## TaZrC₂ (space group Pmmn, orthorhombic), on the lattice of TaNbC2
GGA-PBEsol results
e-ph coupling constant: 0.457
mean free path of electrons at room temperature: 8.473 nm

## TaWTi (space group Amm2), on the lattice of TaWMo
GGA-PBEsol results
e-ph coupling constant: 0.705
mean free path of electrons at room temperature: 3.563 nm

## CuAl7 (space group P-1), on the lattice of AgAl7
r²SCAN results
e-ph coupling constant: 0.541
mean free path of electrons at room temperature: 11.61 nm

## B2 rhodium aluminide
GGA-PBEsol results
e-ph coupling constant: 0.115
mean free path of electrons at room temperature: 55.75 nm